Simulation summary

Crystal, Space group, System, Method, Surface energy [J/m²]
Nb2Se9, No. 2, "(01-1) slab, terminated by 3 Se over 2 Se", r²SCAN+rVV10, 0.16
YPdZn, No. 62, "(001) slab, terminated by Y over Pd", r2SCAN, 1.49
La6Sn3O2, No. 139, "(103) slab, terminated by Sn over 2 La", r2SCAN, 0.91
TlPrTe2, R-3m, "(0001) surface, ending in half a plane of Tl over Te", r²SCAN+rVV10, 0.31